Q: What does DFT (PBEsol) give for the (110) surface of ScTaFe in Fmmm (4.5 Å film) (remark: doubtful)?
A: The mean nearest-neighbour (NN) spacing is 2.370 Å, the extent of the slab's atomic coordinates along the surface normal is 3.779 Å and the shortest interatomic distance is 2.289 Å.

Task: estimate the PBE+D3(BJ) result for a nanosheet of ordered GeAs0.5P0.5 in Cm (2 layers thick).
Answer: mean nearest-neighbour (NN) spacing 2.392 Å, separation of the outermost nuclei along the surface normal 11.35 Å and mean interlayer spacing ⟨d⟩ 6.343 Å

Q: What does DFT (PBEsol) give for a (0001) slab of MgNi4S6 in R-3 (16.0 Å thick film)?
A: The mean nearest-neighbour (NN) spacing is 2.257 Å, the extent of the slab's atomic coordinates along the surface normal is 14.92 Å and the shortest interatomic distance is 2.171 Å.

Q: What does DFT (PBEsol) give for a (11-20) slab of In2GaAl2As5 in R3m (6.2 Å thick film)?
A: The mean nearest-neighbour (NN) spacing is 2.500 Å, the extent of the slab's atomic coordinates along the surface normal is 4.890 Å and the shortest interatomic distance is 2.426 Å.

Q: What does DFT (PBEsol) give for a (10-11) slab of GST124 in R-3m (7.6 Å thick film)?
A: The mean nearest-neighbour (NN) spacing is 2.816 Å, the extent of the slab's atomic coordinates along the surface normal is 7.381 Å and the shortest interatomic distance is 2.705 Å.

Q: What does DFT (PBEsol) give for a (100) slab of barium selenite in P21/m (8.9 Å thick film)?
A: The mean nearest-neighbour (NN) spacing is 1.905 Å, the extent of the slab's atomic coordinates along the surface normal is 7.371 Å and the shortest interatomic distance is 1.702 Å.

Task: estimate the PBE+D3(BJ) result for a nanosheet of In3AlGa2S3Se3 in Cm (1 ML).
Answer: mean nearest-neighbour (NN) spacing 2.491 Å, separation of the outermost nuclei along the surface normal 5.049 Å and lattice parameter along the a axis 6.568 Å

Q: What does DFT (PBEsol) give for the (11-20) surface of TaTiSi2 in R-3m (5.4 Å film)?
A: The mean nearest-neighbour (NN) spacing is 2.483 Å, the extent of the slab's atomic coordinates along the surface normal is 3.936 Å and the shortest interatomic distance is 2.385 Å.

Q: What does DFT (PBEsol) give for a (11-20) slab of MgHgZnTe3 in P3m1 (9.0 Å thick film)?
A: The mean nearest-neighbour (NN) spacing is 2.683 Å, the extent of the slab's atomic coordinates along the surface normal is 7.553 Å and the shortest interatomic distance is 2.580 Å.

Q: What does DFT (PBEsol) give for a (10-10) slab of AuCuSn2 in P-3m1 (3.7 Å thick film)?
A: The mean nearest-neighbour (NN) spacing is 2.612 Å, the extent of the slab's atomic coordinates along the surface normal is 1.881 Å and the shortest interatomic distance is 2.608 Å.

Task: estimate the PBE+D3(BJ) result for a sheet of Hg2PBr in R3m (1 layer).
Answer: mean nearest-neighbour (NN) spacing 2.578 Å, separation of the outermost nuclei along the surface normal 4.025 Å and lattice parameter along the a axis 4.338 Å

Q: What does DFT (PBEsol) give for a (11-20) slab of Si2CGe in R3m (8.5 Å thick film)?
A: The mean nearest-neighbour (NN) spacing is 2.065 Å, the extent of the slab's atomic coordinates along the surface normal is 8.610 Å and the shortest interatomic distance is 1.783 Å.

Q: What does DFT (PBE) give for a nanosheet of Mo3Se2S4?
A: The mean nearest-neighbour (NN) spacing is 2.440 Å, the separation of the outermost nuclei along the surface normal is 3.450 Å, the lattice parameter along the a axis is 5.587 Å, the average distance d_avg from Se to the 3 nearest atoms is 2.546 Å and the average distance d_avg from S to the 3 nearest atoms is 2.411 Å.

Task: estimate the DFT (PBEsol) result for the (0001) surface of hcp Fe in P63/mmc (9.6 Å film) (remark: doubtful).
Answer: mean nearest-neighbour (NN) spacing 2.338 Å, extent of the slab's atomic coordinates along the surface normal 7.580 Å and shortest interatomic distance 2.325 Å

Q: What does DFT (PBEsol) give for a (100) thin film of ordered Hf0.5Ti0.5O2 (thickness ~8 Å, Se replacing the outermost O atoms)?
A: The mean nearest-neighbour (NN) spacing is 1.946 Å, the separation of the outermost nuclei along the surface normal is 9.034 Å and the shortest interatomic distance between a substituted site and the remainder of the film is 2.548 Å.

Task: estimate the DFT (PBE) result for a (110) slab of ordered NiGe0.5Si0.5 in Pmm2 (11.4 Å thick film).
Answer: mean nearest-neighbour (NN) spacing 2.354 Å, extent of the slab's atomic coordinates along the surface normal 9.508 Å and shortest interatomic distance 2.293 Å